First-principles data

GFN1-xTB (tight binding) predicts that Ti in P6/mmm has a frequency of the lowest Γ-point optical mode (negative values denote imaginary frequencies) of -48.75 cm-1.

DFT (LDA) predicts that ordered Zn0.5Cd0.5O in P4/mmm (under biaxial strain of +2.4% in the (100) plane) has a frequency of the lowest Γ-point optical mode (negative values denote imaginary frequencies) of -124.5 cm-1.

DFT (PBE) predicts that lonsdaleite-type elemental tin has a frequency of the lowest Γ-point optical mode (negative values denote imaginary frequencies) of 28.53 cm-1.

rev-vdW-DF2 predicts that tetradymite-type Sb2SeTe2 in R-3m (under biaxial strain of +2.25% in the (0001) plane) has a frequency of the lowest Γ-point optical mode (negative values denote imaginary frequencies) of 46.16 cm-1.

SevenNet-l3i5 (machine-learned potential) predicts that Mg3CdZn4O8 in Pm has a frequency of the lowest Γ-point optical mode (negative values denote imaginary frequencies) of 56.28 cm-1.

DFT (PBE) predicts that rock-salt scandium(III) nitride in Fm-3m (under biaxial strain of +4.5% in the (001) plane) has a frequency of the lowest Γ-point optical mode (negative values denote imaginary frequencies) of 120.6 cm-1.

DFT (PBE) predicts that LuYO3 in P3m1 has a frequency of the lowest Γ-point optical mode (negative values denote imaginary frequencies) of 117.1 cm-1.

DFT (r2SCAN) gives B5P2As2Sb in Imm2 a frequency of the lowest Γ-point optical mode (negative values denote imaginary frequencies) of 115.8 cm-1.